Tb13Mg45Si [R3m, no. 160] by DFT-r2SCAN => volume 24.8 Å³/atom
(100) Pb8Ti15MoO40 surface [Pm, no. 6] by DFT-r2SCAN => surface energy 0.53 J/m2
SrSmInSeS3 [Pnma, no. 62] by r²SCAN+rVV10 => volume 23.9 Å³/atom
K8FeSb7S16 [C2, no. 5] by DFT-HSE06 => calculated band gap with spin-orbit coupling 1.84 eV
(0001) Zr2Cd3 surface [R-3m, no. 166] by DFT-PBEsol => work function 4.53 eV
AgCSO3F3 [R-3] by DFT-HSE06 => calculated band gap 4.72 eV
Zn47Cr15Sn2N64 [Cm, no. 8] by DFT-r2SCAN => energy of formation -0.24 eV/atom
(001) ZrAs2O7 surface [P21, no. 4] by DFT-r2SCAN => surface energy 1.04 J/m2
Ca4PbO5 [C2/m] by DFT-HSE06 => calculated band gap 3.62 eV
Ge12Si12O47Te [P1, no. 1] by DFT-r2SCAN => net moment 0.00 μB/atom
GaTi2CO2 [R-3m, no. 166] by DFT-r2SCAN => net moment 0.00 μB/atom
Zr6Pt7Ga16 [Fm-3m, no. 225] by DFT-r2SCAN => volume 16.6 Å³/atom